Relaxed structures from a DFT study of Be on Si's site next to vanadium (V, which isn't a vacancy) on Si's site in SiC (P63mc); 4H polytype, on the hexagonal site of Si and the quasi-cubic site of Si

They can include metastable forms, forms that only their symmetry keeps from distorting, and reference structures, such as a clean host or a free molecule. Many lattices were held, and may come from another functional. Learned potentials proposed many of the starting structures, and made any amorphous part.

A supercell with the defect (1 Be, 80 C, 78 Si and 1 V atoms, charge -2, net moment 1 μB), relaxed in HSE06:
160
Lattice="-6.1558 10.6622 0 7.6948 -2.6655 -10.0772 -12.3116 -5.3311 0" pbc="T T T"
Si -3.076 -5.33 -10.076
Si -4.617 -2.675 -10.074
Si 6.156 -0.003 -10.075
C -6.154 -5.33 -8.184
C -3.078 -5.33 -8.185
C -7.692 -2.668 -8.185
C -4.617 -2.669 -8.184
C -1.54 -2.666 -8.186
C 1.54 -2.66 -8.185
C 4.616 -2.661 -8.189
C -9.234 0 -8.189
C -6.158 -0.003 -8.189
C -3.081 -0.004 -8.193
C 0 0.001 -8.191
C 3.078 0.002 -8.189
C -10.774 2.671 -8.184
C -7.7 2.665 -8.186
C -4.634 2.66 -8.181
C -1.553 2.675 -8.185
C 1.541 2.667 -8.191
C -6.157 5.332 -8.188
C -3.081 5.348 -8.179
C 0.002 5.336 -8.192
Si 0 -3.554 -7.558
Si -7.695 -0.891 -7.556
Si -4.617 -0.89 -7.553
Si -1.542 -0.885 -7.562
Si 1.536 -0.884 -7.558
Si 4.617 -0.887 -7.551
Si -9.237 1.778 -7.556
Si -6.159 1.775 -7.554
Si -3.075 1.784 -7.573
Si -0.022 1.79 -7.585
Si 3.076 1.778 -7.556
Si -4.615 4.44 -7.563
Si -1.545 4.435 -7.575
Si 1.535 4.443 -7.563
Si -3.079 7.112 -7.552
Si -0.003 7.109 -7.559
Si -4.616 -6.215 -7.54
Si -6.153 -3.556 -7.541
Si -3.08 -3.557 -7.541
Si -7.696 4.443 -7.55
C -7.695 -6.218 -5.664
C -9.234 -3.554 -5.661
C -6.155 -3.556 -5.654
C -3.08 -3.559 -5.651
C -10.774 -0.888 -5.664
C -7.697 -0.891 -5.661
C -4.619 -0.893 -5.666
C -1.541 -0.886 -5.667
C 1.537 -0.886 -5.661
C -12.316 1.778 -5.664
C -9.237 1.775 -5.662
C -6.159 1.771 -5.662
C -3.083 1.773 -5.665
C -0.001 1.779 -5.672
C -7.697 4.442 -5.66
C -4.614 4.44 -5.665
C -1.54 4.448 -5.665
C -6.156 7.108 -5.663
C -3.08 7.113 -5.656
C -10.771 4.446 -5.65
Si -1.542 2.667 -5.051
Si -9.229 -5.332 -5.033
Si -6.149 -5.327 -4.985
Si -7.687 -2.67 -5.029
Si -4.616 -2.673 -4.986
Si -1.545 -2.664 -5.038
Si -9.233 0 -5.037
Si -6.151 -0.006 -5.033
Si -3.084 -0.001 -5.037
Si -0.003 0.005 -5.044
Si -13.85 2.673 -5.032
Si -10.776 2.671 -5.036
Si -7.692 2.666 -5.038
Si -4.617 2.662 -5.043
Si 1.538 2.664 -5.043
Si -9.237 5.334 -4.972
Si -6.154 5.327 -5.04
Si -3.076 5.332 -5.041
Si -0.003 5.333 -5.042
Si -4.619 7.999 -5.036
C -10.772 -2.666 -3.151
C -12.309 -0.003 -3.151
C -0.001 0.003 -3.152
C -7.686 2.649 -3.156
C -10.778 2.658 -3.157
C -4.614 2.662 -3.15
C -1.536 2.666 -3.154
C -6.135 5.329 -3.158
C -7.692 8.004 -3.159
C -9.238 -5.329 -3.146
C -7.692 -2.669 -3.144
C -4.613 -2.66 -3.143
C -9.233 -0.004 -3.147
C -6.157 -0.006 -3.147
C -3.072 0.001 -3.148
C -13.848 2.658 -3.144
C -12.32 5.323 -3.142
C -9.207 5.316 -3.11
C -3.071 5.328 -3.149
C -4.616 7.997 -3.146
Si -7.656 -4.459 -2.526
Si -10.77 -4.444 -2.522
Si -12.31 -1.778 -2.522
Si -9.223 -1.782 -2.52
Si -6.12 -1.806 -2.527
Si -3.107 -1.804 -2.531
Si -13.845 0.889 -2.521
Si -10.771 0.893 -2.52
Si -7.686 0.883 -2.521
Si -4.616 0.88 -2.525
Si -1.541 0.887 -2.524
Si -15.383 3.557 -2.522
Si -12.302 3.592 -2.529
Si -9.232 3.554 -2.541
Si -6.157 3.554 -2.527
Si -3.076 3.552 -2.523
Be -10.773 6.222 -2.544
Si -7.693 6.219 -2.54
Si -4.61 6.217 -2.521
Si -6.161 8.886 -2.522
C -9.234 3.438 -0.669
C -7.589 6.28 -0.668
C -10.774 -4.438 -0.622
C -12.313 -1.783 -0.623
C -9.234 -1.779 -0.622
C -6.16 -1.767 -0.621
C -13.843 0.884 -0.622
C -10.781 0.87 -0.623
C -7.686 0.874 -0.622
C -4.615 0.889 -0.624
C -1.538 0.891 -0.623
C -12.312 3.549 -0.623
C -15.387 3.554 -0.623
C -6.153 3.554 -0.626
C -3.074 3.552 -0.623
C -13.868 6.217 -0.622
C -4.591 6.218 -0.623
C -10.865 6.272 -0.584
C -9.229 8.89 -0.624
C -6.144 8.906 -0.623
V -9.297 5.365 -0.2
Si -12.31 -5.323 0.001
Si -7.69 -2.67 -0.006
Si -15.379 -0.002 0
Si -9.233 -0.003 -0.002
Si -6.154 -0.006 -0.002
Si -3.078 -0.004 -0.005
Si -13.846 2.665 -0.005
Si -10.778 2.652 -0.008
Si -7.697 2.655 -0.005
Si -4.619 2.664 -0.004
Si -15.393 5.333 -0.003
Si -12.324 5.332 -0.004
Si -6.145 5.34 -0.007
Si -10.777 8.002 -0.002
Si -7.686 8.006 -0.01
Si -4.614 7.997 -0.005
